Simulation summary

Task: estimate the r2SCAN meta-GGA result for stannite Cu2ZnGeS4 [I-42m].
Answer: r2SCAN Boltzmann-transport lattice thermal conductivity κl along the best-conducting direction at 300 K 9.76 W/(m·K)

Q: What does r2SCAN meta-GGA give for orthorhombic InBr₃ (indium(III) bromide) [Fddd] (temperature: 300)?
A: The r2SCAN Boltzmann-transport lattice thermal conductivity κl along the best-conducting direction at 300 K is 1.30 W/(m·K), the mean κ_lat at 300 K with no phonon–isotope scattering (r2SCAN phonon BTE) is 1.04 W/(m·K), the proportion of heat-carrying phonon scattering due to four-phonon interactions in an r2SCAN BTE calculation at 300 K is 13.0 %, the κ-weighted median phonon MFP (r2SCAN, BTE, 300 K) is 18.9 nm, the lattice thermal conductivity along the a axis at 300 K from the Boltzmann transport equation with r2SCAN is 0.69 W/(m·K) and the r2SCAN lattice thermal conductivity κL in the b direction at 300 K from the phonon Boltzmann equation is 1.11 W/(m·K).

Task: estimate the r2SCAN meta-GGA result for trigonal BeGaNS [P3m1] (temperature: 300, grain: 20).
Answer: r2SCAN Boltzmann-transport lattice thermal conductivity κl along the best-conducting direction at 300 K 87.57 W/(m·K), mean κ_lat at 300 K with no phonon–isotope scattering (r2SCAN phonon BTE) 75.63 W/(m·K), proportion of heat-carrying phonon scattering due to four-phonon interactions in an r2SCAN BTE calculation at 300 K 3.8 %, κ-weighted median phonon MFP (r2SCAN, BTE, 300 K) 118.2 nm, lattice thermal conductivity along the a axis at 300 K from the Boltzmann transport equation with r2SCAN 87.57 W/(m·K) and r2SCAN lattice thermal conductivity κL in the b direction at 300 K from the phonon Boltzmann equation 87.57 W/(m·K)

Q: What does r2SCAN meta-GGA give for orthorhombic La₄O₄S₃ [Amm2]?
A: The r2SCAN Boltzmann-transport lattice thermal conductivity κl along the best-conducting direction at 300 K is 7.74 W/(m·K).

Task: estimate the r2SCAN meta-GGA result for Zn4Be3Si3O13 [P-43n] (temperature: 300).
Answer: r2SCAN Boltzmann-transport lattice thermal conductivity κl along the best-conducting direction at 300 K 18.71 W/(m·K), mean κ_lat at 300 K with no phonon–isotope scattering (r2SCAN phonon BTE) 19.04 W/(m·K), proportion of heat-carrying phonon scattering due to four-phonon interactions in an r2SCAN BTE calculation at 300 K 5.1 %, κ-weighted median phonon MFP (r2SCAN, BTE, 300 K) 206.3 nm, lattice thermal conductivity along the a axis at 300 K from the Boltzmann transport equation with r2SCAN 18.71 W/(m·K) and r2SCAN lattice thermal conductivity κL in the b direction at 300 K from the phonon Boltzmann equation 18.71 W/(m·K)

Task: estimate the r2SCAN+rVV10 result for orthorhombic BaGeRb₂Te₄ [P2₁2₁2₁] (temperature: 300).
Answer: r2SCAN Boltzmann-transport lattice thermal conductivity κl along the best-conducting direction at 300 K 0.30 W/(m·K), mean κ_lat at 300 K with no phonon–isotope scattering (r2SCAN phonon BTE) 0.28 W/(m·K), proportion of heat-carrying phonon scattering due to four-phonon interactions in an r2SCAN BTE calculation at 300 K 14.0 %, κ-weighted median phonon MFP (r2SCAN, BTE, 300 K) 10.0 nm, lattice thermal conductivity along the a axis at 300 K from the Boltzmann transport equation with r2SCAN 0.28 W/(m·K) and r2SCAN lattice thermal conductivity κL in the b direction at 300 K from the phonon Boltzmann equation 0.30 W/(m·K)

Q: What does r2SCAN+rVV10 give for tetragonal CaPb₄Se₅ [I4/m] (temperature: 300)?
A: The r2SCAN Boltzmann-transport lattice thermal conductivity κl along the best-conducting direction at 300 K is 1.60 W/(m·K), the mean κ_lat at 300 K with no phonon–isotope scattering (r2SCAN phonon BTE) is 1.49 W/(m·K), the proportion of heat-carrying phonon scattering due to four-phonon interactions in an r2SCAN BTE calculation at 300 K is 10.7 %, the κ-weighted median phonon MFP (r2SCAN, BTE, 300 K) is 26.9 nm, the lattice thermal conductivity along the a axis at 300 K from the Boltzmann transport equation with r2SCAN is 1.43 W/(m·K) and the r2SCAN lattice thermal conductivity κL in the b direction at 300 K from the phonon Boltzmann equation is 1.43 W/(m·K).

Q: What does r2SCAN meta-GGA give for trigonal O₆Pa₂Sr [P3̄m1]?
A: The r2SCAN Boltzmann-transport lattice thermal conductivity κl along the best-conducting direction at 300 K is 8.21 W/(m·K).

Q: What does r2SCAN+rVV10 give for cubic ordered ZnTe₀.₇₅Se₀.₂₅ [P4̄3m] (temperature: 300, grain: 50)?
A: The r2SCAN Boltzmann-transport lattice thermal conductivity κl along the best-conducting direction at 300 K is 13.15 W/(m·K), the mean κ_lat at 300 K with no phonon–isotope scattering (r2SCAN phonon BTE) is 13.59 W/(m·K), the proportion of heat-carrying phonon scattering due to four-phonon interactions in an r2SCAN BTE calculation at 300 K is 17.1 %, the κ-weighted median phonon MFP (r2SCAN, BTE, 300 K) is 206.0 nm, the lattice thermal conductivity along the a axis at 300 K from the Boltzmann transport equation with r2SCAN is 13.15 W/(m·K) and the r2SCAN lattice thermal conductivity κL in the b direction at 300 K from the phonon Boltzmann equation is 13.15 W/(m·K).

Task: estimate the r2SCAN+rVV10 result for zinc blende lithium fluoride (temperature: 300, grain: 20).
Answer: r2SCAN Boltzmann-transport lattice thermal conductivity κl along the best-conducting direction at 300 K 36.45 W/(m·K), mean κ_lat at 300 K with no phonon–isotope scattering (r2SCAN phonon BTE) 36.84 W/(m·K), proportion of heat-carrying phonon scattering due to four-phonon interactions in an r2SCAN BTE calculation at 300 K 9.0 %, κ-weighted median phonon MFP (r2SCAN, BTE, 300 K) 17.4 nm, lattice thermal conductivity along the a axis at 300 K from the Boltzmann transport equation with r2SCAN 36.45 W/(m·K) and r2SCAN lattice thermal conductivity κL in the b direction at 300 K from the phonon Boltzmann equation 36.45 W/(m·K)
Experiment gives LiF (Fm-3m) a thermal conductivity of 0.113 W/(cm K) (single crystal, at 273 or 293 K).

Task: estimate the r2SCAN meta-GGA result for orthorhombic CdGeIn₂N₄ [Cmc2₁].
Answer: r2SCAN Boltzmann-transport lattice thermal conductivity κl along the best-conducting direction at 300 K 33.68 W/(m·K)

Q: What does r2SCAN meta-GGA give for rhombohedral AsAuSi [R3m] (temperature: 300)?
A: The r2SCAN Boltzmann-transport lattice thermal conductivity κl along the best-conducting direction at 300 K is 17.48 W/(m·K), the mean κ_lat at 300 K with no phonon–isotope scattering (r2SCAN phonon BTE) is 13.46 W/(m·K), the proportion of heat-carrying phonon scattering due to four-phonon interactions in an r2SCAN BTE calculation at 300 K is 27.4 %, the κ-weighted median phonon MFP (r2SCAN, BTE, 300 K) is 34.8 nm, the lattice thermal conductivity along the a axis at 300 K from the Boltzmann transport equation with r2SCAN is 11.38 W/(m·K) and the r2SCAN lattice thermal conductivity κL in the b direction at 300 K from the phonon Boltzmann equation is 11.38 W/(m·K).